DFT results

indium gallium oxide (amorphous, 1 In per 2 Ga), O atom (bonded to 2 In and 1 Ga; 2.83 Å from the defect) at an O vacancy (charge 0; the missing O was bonded to 3 Ga; nearest metals Ga at 1.5 Å, Ga at 1.6 Å, Ga at 2.6 Å, In at 3.1 Å and Ga at 3.4 Å); r2SCAN (remark: not checked against measurements; a learned potential made the glass; with the core hole its sign may differ); initial-state O 1s binding-energy shift (relative to its element's mean in the defect-free film) -0.58 eV; initial-state O 1s binding-energy shift (relative to the same atom without the defect) 0.00 eV